DFT results

harmonic transition-state theory on optB88-vdW//rev-vdW-DF2 run on Al(CH3)3Cl(a) + MoCl4(a) → Al(CH3)2Cl(a) + Mo(CH3)Cl4(a) on a Mo(110) surface (remark: the same calculation in rev-vdW-DF2 missed its lab check on barriers; a pose with a barely broken bond is lower; only an estimate, as no saddle converged; a reactant or product has no intact minimum) finished: log10 of the site-normalized forward rate constant in s⁻¹ at unit coverages, 200 °C = 13.0, log10 of the site-normalized forward rate constant in s⁻¹ at unit coverages, 300 °C = 13.1, log10 of the site-normalized forward rate constant in s⁻¹ at unit coverages, 400 °C = 13.1
harmonic transition-state theory on optB88-vdW//rev-vdW-DF2 run on cyclo[C(C)CHCHCHCH](ads) + O(ads) → cyclo[C(C)CCHCHCH](ads) + OH(ads) on Ru(0001) (remark: the same calculation in rev-vdW-DF2 missed its lab check on barriers) finished: log10 of the site-normalized forward rate constant in s⁻¹ at unit coverages, 200 °C = -5.4, log10 of the site-normalized forward rate constant in s⁻¹ at unit coverages, 300 °C = -2.2, log10 of the site-normalized forward rate constant in s⁻¹ at unit coverages, 400 °C = 0.2, log10 of the site-normalized backward rate constant in s⁻¹ at unit coverages, 300 °C = 6.1
harmonic transition-state theory on RPBE//rev-vdW-DF2 run on decomposition of adsorbed CH3CH2C(C)(O)CHCHC to adsorbed CH3CH2C(O)CHCHC and adsorbed atomic carbon on the Rh(211) surface finished: log₁₀ of the forward rate constant k_f (s⁻¹) at 200 °C = 4.8, log₁₀ of the forward rate constant k_f (s⁻¹) at 300 °C = 6.3, log₁₀ of the forward rate constant k_f (s⁻¹) at 400 °C = 7.3, log10 of the site-normalized backward rate constant in s⁻¹ at unit coverages, 300 °C = 0.7